Simulation summary

Formula; Space group; Case; Functional; Result
GdCu2; Imma; +3% biaxial strain in the (001) plane; vdW-DF2; "average DOS within approximately ±0.2 eV of the Fermi level 0.803 states/eV per atom; spin polarisation of the electronic states near the Fermi level -19.87 %; highest spin moment of any atom 6.772 μB"
Be5Fe; F-43m; uniaxial strain ∥ [001]: -1.5%; DFT (r2SCAN); "average DOS within approximately ±0.2 eV of the Fermi level 0.421 states/eV per atom; spin polarisation of the electronic states near the Fermi level -69.67 %; highest spin moment of any atom 1.885 μB; ΔE vs. the undeformed cell 0.161 meV atom⁻¹; uniaxial stress σ (positive in tension) -3.723 GPa"